DFT results

| formula | symmetry | case | theory | remark | result |
|---|---|---|---|---|---|
| Au self-diffusion in bulk fcc Au | - | - | DFT (PBEsol) | the same calculation in r2SCAN missed its lab check | activation energy of diffusion, Ea, with any defect formation energy included 1.29 eV |
| (101̄0) face of AlN whose topmost Al atoms each carry one NH₂ and whose topmost N atoms each carry one H | - | band of the N-H stretch of hydrogen-bonded NH bonded to Al and Hf (one mode per cell) at the reacting site after the step N-H* + HfCl4 → N-HfCl3* + HCl, in-plane cell area of 0.9 nm² | r2SCAN+rVV10 | noisy force constants; the product may have lower forms; rough for a hydrogen-bonded group | anharmonic frequency (Morse estimate) 3002 cm⁻¹ |
| CH₃N(C)CH₂CH₂NC(ads) → CH₃N(C)CH₂CHNC(ads) + H(ads) on CoAl(110) with mixed Al/Co termination | - | - | RPBE//rev-vdW-DF2 | not checked against measurements | surface reaction energy ΔE, each adsorbate in its own cell 0.21 eV |
| a free-standing (001) film of 4 cation layers cut from polar orthorhombic (Pca21) HfO2 | - | polar axis c, with 1 × (F⁻ added on the positive face and O replaced by F on the negative face) per 26 Å² cell | r2SCAN+rVV10 | not checked against measurements | polar displacement at the film center normalized to the bulk value (along the bulk polar direction) 112 %; abs. IP polar displacement, cations vs. anions, film center 0.032 Å; mid-slab polar offset of cations from anions in the direction of the positive surface 0.323 Å |
| Si₀.₅Ge₀.₅(100)-(2×1):Cl surface with one Cl bonded to each dimer atom | - | one impact of a neutral 25 eV Ar atom, incident along the normal, aimed at a point 0.1 Å from the middle of the widest gap between the top atoms, on a line that passes 1.85 Å from Ge 1.2 Å below the top and 0.23 Å from Ge 2.5 Å below the top, slab at 0 K, at the moment of the greatest force on the projectile | r2SCAN+rVV10 on r2SCAN geometries | not checked against measurements; one trajectory, not a mean | potential energy U, with U = 0 for the slab at rest and the projectile infinitely far away 17.47 eV |
| wurtzite GaN with Hf on 12.5% of the cation sites and compensating vacancies on 4.17% of the cation sites | - | stress-free, one quasi-random Ga40Hf6N48 cell, single domain | HSE06 hybrid DFT | not checked against measurements | piezoelectric constant e33 1.39 C m⁻²; piezoelectric constant e31 -0.32 C m⁻²; piezoelectric constant e15 -0.24 C m⁻²; e31,f -0.81 C m⁻² |
| a single Ru adatom on Ru(0001) with Pt in a quarter of its top layer | - | - | r2SCAN+rVV10 | this method missed its lab check on metal adatoms; the added element's arrangement is assumed | ΔE_ads from the free atom (negative = exothermic) -5.215 eV |
| otherwise H-covered Si(110) | - | band of the bend of SiH bonded to two Cl and Si (the lower in wavenumber of 2 such; one mode per cell) at the reacting site after the step SiH2Cl2(g) → SiHCl2* + H* (at two bonded surface atoms (bare Si and bare Si)), 1.3 nm² cell | r2SCAN+rVV10 | not checked against measurements; this method's intensities are noisy on Si and Ge, and weak ones by twofold or more; the product may have lower forms | IR band intensity per simulation cell (electric field along the surface normal) 63 km/mol |
| Al adatom on free-standing monolayer black phosphorus | - | - | dielectric-dependent range-separated hybrid r2SCAN | such values missed their lab check | (0/+1) donor level above the valence band 1.14 eV; (0/+1) donor level below the conduction band 1.01 eV; charge-state transition energy E(+1/0) on the absolute vacuum scale -4.62 eV; (-1/0) acceptor level above the valence band 1.73 eV; (-1/0) acceptor level below the conduction band 0.42 eV; charge-state transition energy E(0/-1) on the absolute vacuum scale -4.03 eV |
| ZnInGaO₄ | No. 160 | Co_In center, ordered cell, neutral defect | r2SCAN meta-GGA | - | Co–O interatomic distance (3 closest O neighbours) 1.99 Å; stretching force constant between cobalt and each of its 3 nearest oxygen atoms 3.3 eV/Å²; distance from Co to each of its 4th through 6th closest O neighbors 1.99 Å; bond-stretching force constant k between Co and its 4th through 6th closest O atoms 3.0 eV/Å² |
| the reaction CCCC* → CCC* + C* on Si-terminated Mo3Si(110) | - | - | harmonic transition-state theory on RPBE//rev-vdW-DF2 | - | decadic logarithm of the forward rate coefficient in s⁻¹ at 200 °C -3.6; decadic logarithm of the forward rate coefficient in s⁻¹ at 300 °C -0.6; decadic logarithm of the forward rate coefficient in s⁻¹ at 400 °C 1.6; common logarithm of the rate constant of the back reaction in s⁻¹ per site, at 300 °C and unit coverages 7.3 |
| bare C54 TiSi₂(001) surface | - | reaction Hf(NEtMe)4 → C12H31HfN4* + H* (by C-H scission, with further changes of bonds; Hf(NEtMe)4 = tetrakis(ethylmethylamido)hafnium), A = 1.57 nm² per cell | optB88-vdW//r2SCAN+rVV10 | r2SCAN+rVV10 missed its lab check on barriers; includes a rearrangement of the surface; other bonds change too; the slab has a lower form | Ea from the adsorbed state 1.17 eV |
| Ti adatom (on S face) on free-standing Janus 2H-MoSSe monolayer | - | - | r2SCAN+rVV10 + spin-orbit coupling | such values missed their lab check | (+1/+2) double donor level above the valence band 0.15 eV; (+1/+2) double donor level below the conduction band 1.45 eV; charge-state transition energy E(+2/+1) on the absolute vacuum scale -5.67 eV; (0/+1) donor level above the valence band 0.61 eV; (0/+1) donor level below the conduction band 0.99 eV; charge-state transition energy E(+1/0) on the absolute vacuum scale -5.20 eV |
| SiMe3(OMe) adsorbed on β-Si3N4(0001) with 6.0 NH2 and 6.0 NH per nm² | - | not dissociated, surface concentration 0.67E14 cm-2 | rev-vdW-DF2//r2SCAN+rVV10 | not checked against measurements | adsorption energy, defined as E(adsorbate/surface) − E(surface) − E(free adsorbate) -0.43 eV |
| B and Gd co-doped wurtzite AlN (8.33% and 8.33% of cation sites, respectively) | - | zero stress, one Al₄₀B₄Gd₄N₄₈ special quasirandom structure (SQS), single-domain | DFT-LDA | the same calculation in r2SCAN+rVV10 missed its lab check | d33 piezoelectric coefficient 7.7 pm/V; d31 piezoelectric coefficient -3.2 pm/V; d15 piezoelectric coefficient -4.4 pm/V; effective piezoelectric coefficient d33,f of a clamped film along c 5.26 pm/V |
| zinc-blende SiC | - | Zr_Si center | HSE06 hybrid DFT | - | only thermodynamically stable charge state 0.00 e |
| non-crystalline LaAlO₃ | - | reaction La-O + HF → La-F + H-O of one molecule with one La-O bond, avg. over 3 typical bond sites | r2SCAN on r2SCAN+rVV10 geometries | the same calculation in r2SCAN+rVV10 missed its lab check on reaction energies; a learned potential made the glass; the search is unsure in glasses with a metal; many such bonds gave no path | energy of the product minus that of the free molecule plus the empty glass -0.83 eV |
| wurtzite GaN with Li on 12.5% of the cation sites and Zr on 25% of the cation sites | - | stress-free, one quasi-random Ga30Zr12Li6N48 cell | r2SCAN+rVV10 | - | average AIM (Bader) charge of Ga 1.64 e; average AIM (Bader) charge of Li 0.88 e; average AIM (Bader) charge of Zr 2.29 e; average AIM (Bader) charge of N -1.71 e |
| gas-phase dissociative ionization e⁻ + GaMe2(NEt2) → GaMe2 + NEt2⁺ (rearranged) + 2 e⁻ | - | - | r2SCAN-D4//ωB97X-D3(BJ) | not checked against measurements | thermochemical threshold Eth(0 K) 8.39 eV |
| TaTe₄ | No. 124 | geometry optimized at the r²SCAN level | r2SCAN meta-GGA | without dispersion, so weakly bound layers or chains may lie too far apart | G/A (ballistic) across (001) 0.250 ×10¹⁵ S/m²; G/A (ballistic) across (100) 0.123 ×10¹⁵ S/m²; G/A (ballistic) across (110) 0.122 ×10¹⁵ S/m²; G/A (ballistic) across (101) 0.205 ×10¹⁵ S/m²; G/A (ballistic) across (111) 0.182 ×10¹⁵ S/m² |
| the gas-phase reaction ZrF → Zr + F | - | - | PBE0-D3(BJ) | a ground state's spin is unsure | Zr-F internuclear distance to the outgoing ligand in the undissociated reactant 1.853 Å; overall Wiberg-Mayer bond order between the leaving ligand and the rest of the complex 1.05; relaxed force constant of the cleaved bond, before cleavage 441 N/m; q_Bader(leaving ligand) in the reactant -0.70 e; vertical electronic dissociation energy (unrelaxed fragments) 619 kJ/mol |
| F_O in amorphous In-Ga-Zn-O (In:Ga:Zn = 3:1:1) | - | O site with In nearest neighbors at 2.12, 2.24, 2.34 and 2.37 Å before doping, EC − EF = 0, energies referred to ½F₂ and ½O₂ | HSE06 (relaxed in HSE06) | a learned potential made the glass; not checked against measurements; one site in one model; the ion has left its site, so it's more like an interstitial near a neutral vacancy | E_f (q = -1) 0.69 eV |
| the (102)[010] symmetric tilt grain boundary in θ-CuAl2 | - | - | r2SCAN meta-GGA | - | radius of the largest empty sphere, measured to the nearest atom center 1.99 Å |
| β-phase ZrF₄(100) | - | reaction Zr* + 4 F* + THF(g) → Zr vacancy + ZrF4(THF)(g) at a top Zr atom (originally bonded to 6 F), surface area of 1.54 nm² per cell | r2SCAN+rVV10 | not checked against measurements | overall reaction energy, normalised to the number of atoms removed 2.40 eV |